{"compound": "Ni-Ag-Cu compound NiAgCu2", "space_group": "I-4m2, tetragonal", "method": "PET-OMat-S (machine-learned potential)", "volume [Å³ per atom]": 13}
{"compound": "Sc2GaN3", "space_group": "I4/mmm", "system": "(001) surface, 19.7 Å film", "method": "HSE06 hybrid DFT", "calculated band gap [eV]": 1.4}
{"compound": "L21 TiFe2Sn", "method": "PW91", "remark": "doubtful: so small a gap may close between the k-points", "calculated band gap [eV]": 0.0}
{"compound": "beryllium aluminum oxide BeAl2O4", "space_group": "P21/m, monoclinic", "method": "DFT (PBE)", "transverse speed of sound in a polycrystal [km/s]": 4.806, "elastic Debye temperature [K]": 729.5, "expt.": "BeAl2O4 (olivine, Pnma): transverse speed of sound = 6.529 km/s (298 K, Hill average from single-crystal constants, ultrasonic pulse), Debye temperature = 1072.1 K (298 K, from elastic constants, ultrasonic pulse)"}
{"compound": "InSbTe3", "space_group": "R3m, rhombohedral", "system": "atomically thin sheet, layer number N = 1", "method": "revPBE+D3(BJ)", "remark": "doubtful", "electron affinity [eV]": 4.8}
{"compound": "yttrium aluminum phosphide YAl3P4", "space_group": "Cm, monoclinic", "method": "DFT (PBE)", "hole mass (harmonic mean over directions) [m_e]": 1.092}
{"compound": "Ga-Al compound GaAl", "space_group": "Pm, monoclinic", "system": "neutral gallium vacancy (VGa) (next to 5 Al and 7 Ga), 32-atom supercell, Ga-rich conditions", "method": "PBE+D3", "remark": "doubtful: it includes the strain energy of another functional's geometry", "formation energy [eV]": 0.2}
{"compound": "PbZnS2", "space_group": "Cm", "system": "(010) surface, 3.7 Å film", "method": "DFT-LDA", "ionization potential [eV]": 5.8}
{"compound": "pyrite-type PtSb2", "space_group": "Pa-3, cubic", "method": "DFT (PBE)", "density of states within about 0.4 eV of the Fermi level [states/eV per atom]": 0.205}
{"compound": "IrAl", "system": "(110) film, about 11 Å thick", "method": "r2SCAN meta-GGA", "density of states within about 0.2 eV of the Fermi level [states/eV per atom]": 0.301}
{"compound": "Cd3TeS2", "space_group": "Cm, monoclinic", "system": "antimony replacing tellurium (SbTe), 1 in every 6 substituted", "method": "DFT (PBEsol)", "calculated widest gap near the Fermi level [eV]": 0.720, "calculated gap between filled and empty levels [eV]": 0.000}
{"compound": "Sn2Ge2SeTe3", "space_group": "Cm, monoclinic", "system": "(010)-oriented surface, thickness t = 6.5 Å", "method": "DFT (PBE)", "mean distance to the nearest neighbour [Å]": 2.729, "distance between the film's outermost nuclei [Å]": 4.358, "shortest distance between two atoms [Å]": 2.569}
{"compound": "tantalum niobium nitride TaNbN2", "space_group": "C2, monoclinic", "method": "DFT-LDA", "remark": "doubtful", "mean electron effective mass [electron masses]": 0.46}
{"compound": "mercury aluminum indium selenide Hg2Al3InSe8", "space_group": "C2, monoclinic", "method": "PBE+D3", "remark": "doubtful: it includes the strain energy of another functional's geometry", "energy of mixing from HgIn2Se4 and HgAl2Se4 in the I-4 structure [meV/atom]": 0.892}
{"compound": "Cs2PbSnBr4Cl2", "space_group": "I4/mmm, tetragonal", "method": "PET-MAD-S 1.6 (machine-learned potential)", "volume [Å³ per atom]": 39}
{"compound": "2H-WS2", "space_group": "P63/mmc", "system": "Nb substituting for W, 1 in 8", "method": "r²SCAN+D3(BJ)", "substitution energy [eV]": -0.9}
{"compound": "scandium indium nitride Sc3In2N5", "space_group": "Immm, orthorhombic", "system": "(010)-oriented surface, thickness t = 9.2 Å", "method": "PET-OMAD-S (machine-learned potential)", "surface energy [J/m²]": 1.0}
{"compound": "yttrium indium oxide YInO3", "space_group": "Pm, monoclinic", "method": "r2SCAN meta-GGA", "density [g/cm³]": 6.440, "mean distance to the nearest neighbour [Å]": 2.187, "lattice constant a [Å]": 8.997, "lattice constant b [Å]": 3.308, "lattice constant c [Å]": 9.179, "β of the conventional cell [°]": 108.1}
{"compound": "FeSi-type OsSi", "space_group": "P213, cubic", "system": "(001)-oriented surface, thickness t = 11.9 Å", "method": "DFT (PBE)", "remark": "doubtful: it includes the strain energy of another functional's geometry", "surface energy [J/m²]": 2.7}
{"compound": "ZnGeN2", "space_group": "R3m, rhombohedral", "system": "(11-20)-oriented surface, thickness t = 9.7 Å", "method": "DFT (PBE)", "mean distance to the nearest neighbour [Å]": 1.866, "distance between the film's outermost nuclei [Å]": 8.662, "shortest distance between two atoms [Å]": 1.757}
{"compound": "In2AlP2As", "space_group": "P-3m1", "system": "neutral As vacancy, 24-atom cell", "method": "DFT-LDA", "mean outward shift of the defect site's first shell of neighbours [Å]": 0.051, "largest shift of a host atom [Å]": 0.073}
{"compound": "TiNbAlC", "space_group": "P63mc", "method": "DFT (PBE)", "lattice constant a [Å]": 3.078, "lattice constant c [Å]": 13.92, "density [g/cm³]": 5.228, "mean distance to the nearest neighbour [Å]": 2.322, "shortest distance between two atoms [Å]": 2.110}
{"compound": "tin silicide SnSi2", "space_group": "C2/m, monoclinic", "method": "r2SCAN meta-GGA", "density of states within about 0.4 eV of the Fermi level [states/eV per atom]": 0.117}
{"compound": "NiTiO2Br2", "space_group": "Pmm2, orthorhombic", "method": "LDA+U", "remark": "doubtful", "mean electron effective mass [electron masses]": 3.84}